Computed values

| Crystal | Case | Functional | Remark | Result |
|---|---|---|---|---|
| InGaZnO4 (amorphous, low density, 5.53 g/cm³) | In atom (bonded to 4 O and 1 H; to 5 O without the defect; 2.32 Å from the defect) at an O vacancy holding two H (charge +2; as one H on metal and a hydroxyl; the missing O was bonded to 4 In; nearest metals In at 2.3 Å, In at 2.3 Å, In at 2.3 Å, In at 2.6 Å and Ga at 3.6 Å) | HSE06 on r2SCAN geometries | such values missed their lab check, which had only other elements; a learned potential made the glass | ¹¹⁵In quadrupolar coupling constant C_Q 279 MHz |
| amorphous In-Ga-Zn oxide (In:Ga:Zn = 10:1:1) | In atom (neighbours O at 2.01, 2.09, 2.09, 2.41 and 2.41 Å; nearest metal In at 3.14 Å; 2.48 Å from the defect) at an O vacancy (charge +2; the missing O was bonded to 2 In, 1 Ga and 1 Zn; nearest metals Zn at 1.9 Å, In at 2.3 Å, In at 2.5 Å, Ga at 2.5 Å and Ga at 3.6 Å) | HSE06 on r2SCAN geometries | such values missed their lab check, which had only other elements; a learned potential made the glass | ¹¹⁵In quadrupolar coupling constant C_Q -410 MHz; EFG tensor asymmetry 0.61 |
| a-In–Ga–Zn–O with cation ratio In:Ga:Zn = 3:1:2 | In atom (bonded to 5 O; 2.89 Å from the defect) at interstitial H (charge -1; as a hydroxyl; nearest metals Zn at 2.4 Å, Zn at 2.4 Å, Zn at 2.5 Å, In at 2.8 Å and In at 2.9 Å) | HSE06 on r2SCAN geometries | such values missed their lab check, which had only other elements; a learned potential made the glass; metals trap two of the electrons, and in HSE06 such forms are almost never as stable as charge +1 | ¹¹⁵In quadrupolar coupling constant C_Q -282 MHz |